ScSeCl in Pmmn
functional: HSE06+D3
volume: 25.4 Å³/atom

Rb2CdPb in Cmcm, substitutional indium on the lead site (In_Pb), on 1 of 8 sublattice sites
functional: GGA-PBEsol
remark: doubtful: the moment doesn't fit the electron count, so bands are partly filled on this k-mesh
net spin moment of the cell: 0.768 μB
largest spin moment on one atom: 0.100 μB

Tl3BS3 in P2_1/m, substitutional arsenic on the sulfur site (As_S) (site 2 of 2), on 1 of 12 sublattice sites
functional: rVV10
lattice constant a: 6.276 Å
lattice constant b: 9.720 Å
lattice constant c: 6.453 Å
mean distance from the doped site to its nearest neighbour: 2.059 Å
change in volume per atom: 3.166 %

Pd2NiAu in R-3m, (10-10) face, 4.8 Å thick film
functional: PBEsol+SOC
net magnetic moment: 0.36 μB/atom

Ra2LuSbO6 in Fm-3m, Ba substituting for Ra, 7.14% Ba
functional: r²SCAN
calculated widest gap near the Fermi level: 4.031 eV
calculated gap between filled and empty levels: 4.031 eV

Sn2Se3Te in Pm, sheet, 2 layers
functional: optB88-vdW
density of states within about 0.2 eV of the Fermi level: 0.116 states/eV per atom

LiScIrSb in F-43m, (110) surface, 4.5 Å film
functional: GGA-PBEsol
surface energy: 1.28 J/m2

Rb2PdF5 in P4/mmm, neutral native fluorine interstitial (F_i), supercell size: 32 atoms
functional: LAK
remark: doubtful: the average over energy may be far from the value at the Fermi level itself, and can even change the other way
density of states within about 0.4 eV of the Fermi level: 0.244 states/eV per atom